DFT results

Formula & Symmetry & System & Theory & Remark & Result \\
\hline
Ag2CuSnTe4 & I-42m & (100) surface, 15.3 Å film & HSE06 & doubtful: it includes the strain energy of another functional's geometry & surface energy γ 0.39 J/m² \\
Ba$_{2}$PtNi(11-20) slab & R3m, #160 & 4.3 Å thick layer & MACE-MPA-0 (machine-learned potential) & - & surface energy γ 0.45 J/m² \\
In3Al4P2As5 & Cm & - & r2SCAN & - & hole conductivity effective mass (directional harmonic mean) 0.250 m_e; modulus of rigidity (Hill average) 39.05 GPa; aggregate Young's modulus Y (VRH) 98.94 GPa; ν$_{H}$ 0.267; empirically predicted hardness H$_{V}$ 5.897 GPa; v$_{L}$ (polycrystal) 5.326 km/s \\
RuPd$_{2}$NiGe$_{2}$(100) slab & P4$_{2}$/nmc, #137 & 3.7 Å thick layer & PET-OMat-S (machine-learned potential) & - & surface energy γ 1.40 J/m² \\
TiV2Ir & F-43m & neutral Ir vacancy, 32-atom cell & r2SCAN & doubtful & mean outward displacement of first-shell atoms from the defect site -0.167 Å; largest host-atom relaxation distance 0.363 Å \\
perovskite ZnGeO$_{3}$ & Pnma, #62 & bismuth atom occupying a germanium lattice site, 1 in every 8 substituted & B1WC & doubtful: the moment doesn't fit the electron count, so bands are partly filled on this k-mesh & theoretical largest eigenvalue gap in the neighborhood of the Fermi level 1.276 eV; theoretical E$_{LUMO}$ − E$_{HOMO}$ 0.000 eV; net spin magnetisation per cell 0.750 μ_B; highest spin magnetic moment among all atomic sites 0.163 μ_B \\
Li2CdSiTe4 & I-42m & - & r²SCAN0 & - & theoretical electronic band gap 3.04 eV \\
In$_{5}$Al & Fmmm, #69 & gallium atom occupying an aluminum lattice site, 1 in every 4 substituted & HSE06 & - & substitution energy -0.20 eV \\